Computed values

At the a search for surface states (r²SCAN) level, CaAl2Si2-type BaMg2As2 (P-3m1) shows a computed energy gap at the crystal face of 1.45 eV.